Computed values

| formula | symmetry | system | method | result | experiment |
|---|---|---|---|---|---|
| hexagonal CaSO4 | #181 | vanadium atom occupying a sulfur lattice site, site fraction 1/6 | DD-r2SCANH | computed largest Eg near the Fermi energy 4.448 eV; net spin magnetic moment per cell 1 μB; largest atomic spin magnetic moment 0.435 μB | - |
| rhombohedral Cd2Zn3Se5 | #160 | - | DFT-HSE06 | computed largest Eg near the Fermi energy 1.736 eV; computed HOMO-LUMO energy gap ΔEHL 1.736 eV | - |
| stannite-type Ag2ZnSnS4 | - | selenium atom occupying a sulfur lattice site (Se(S)), site fraction 1/16 | DD-RSH-CAM | computed largest Eg near the Fermi energy 1.603 eV; computed HOMO-LUMO energy gap ΔEHL 1.603 eV | - |
| monoclinic Pb6Cd2SeTe7 | #6 | - | DFT-HSE06 | computed largest Eg near the Fermi energy 0.908 eV; computed HOMO-LUMO energy gap ΔEHL 0.908 eV | - |
| orthorhombic FeAl2 | #70 | - | LAK | computed largest Eg near the Fermi energy 0.499 eV; computed HOMO-LUMO energy gap ΔEHL 0.499 eV | - |
| monoclinic InGa3As4 | #6 | tellurium atom occupying an arsenic lattice site (Te(As)) (site 3 of 4), site fraction 1/16 | DFT-HSE06 | computed largest Eg near the Fermi energy 0.613 eV; computed HOMO-LUMO energy gap ΔEHL 0.000 eV | In0.25Ga0.75As (alloy, F-43m): band gap 1.18 eV (film, strained on GaAs, optical measurement) |
| In4Ga3P3As4 | Cm | - | HISS | computed largest Eg near the Fermi energy 1.003 eV; computed HOMO-LUMO energy gap ΔEHL 1.003 eV | - |
| β-Al2TiO5 | - | zirconium atom occupying a titanium lattice site (Zr(Ti)), site fraction 1/6 | DFT-r2SCAN | computed largest Eg near the Fermi energy 3.521 eV; computed HOMO-LUMO energy gap ΔEHL 3.521 eV | - |
| rhombohedral K2TlSbCl6 | #146 | - | DFT-HSE06 | computed largest Eg near the Fermi energy 3.195 eV; computed HOMO-LUMO energy gap ΔEHL 3.195 eV | - |
| Ga8TeSe5S2 | Pm | neutral Te interstitial, 32-atom cell | HSE06+D3(BJ) | computed largest Eg near the Fermi energy 1.288 eV; computed HOMO-LUMO energy gap ΔEHL 1.288 eV | - |
| trigonal Al3NP2 | #156 | neutral phosphorus monovacancy (V(P)) (site 1 of 4), 48 atoms per supercell | LAK | computed largest Eg near the Fermi energy 0.803 eV; computed HOMO-LUMO energy gap ΔEHL 0.000 eV | - |
| HgZn3SSe3 | P1 | neutral Se interstitial, 32-atom cell | DFT-HSE06 | computed largest Eg near the Fermi energy 1.482 eV; computed HOMO-LUMO energy gap ΔEHL 1.482 eV | - |